Simulation summary

## La2ZnNiO6 (space group C2/m)
r2SCAN+U results
remark: has imaginary modes
most imaginary phonon frequency: -17 cm⁻¹
max. phonon frequency: 678 cm⁻¹

## SrNiF$_{4}$ (space group Cmc2$_{1}$)
r2SCAN+U results
remark: has imaginary modes
most imaginary phonon frequency: -36 cm⁻¹
max. phonon frequency: 538 cm⁻¹
maximum ω$_{LO}$(Γ): 530 cm⁻¹